DFT results

formula; system; method; remark; result
thermal ALD of RhSi on Si-terminated MnP-type RhSi(011) (b < a < c) using Rh(CH2CHCH2)3 followed by SiH2I2; doses: 10 Pa for 2 s then 100 Pa for 10 s, with 5 s purges; a mean-field microkinetic model on rev-vdW-DF2 (worse than guessing on published processes); "this model missed its lab check; growth from the precursor alone may be false; the precursor already loosens a ligand as it lands; the model has no sink for the precursor's carbon, so any that stays limits growth; by-products leave only because the model's crowding weakens their binding; unlimited, CVD-like growth from an endless supply of gas, with solid C favoured"; "net per-cycle Rh growth at 400 °C 24 atoms/nm²; net per-cycle Si growth at 400 °C 32 atoms/nm²"
thermal ALD of Rh on Rh(111) using sequential pulses of Rh(EtCp)(COD), O2 and CH3OH; doses: 10 Pa for 2 s then 100 Pa for 10 s then 100 Pa for 10 s, with 5 s purges, cod: 1,5-cyclooctadiene; a mean-field microkinetic model on RPBE//rev-vdW-DF2 (worse than guessing on published processes); "this model missed its lab check; the model has no sink for the precursor's carbon, so any that stays limits growth; etching; that may be false, as this functional puts deposition too far uphill; the outcome rests on a by-product's vapour pressure, which is very unsure; etching may be this functional's error"; net per-cycle Rh growth at 400 °C -1.5 atoms/nm²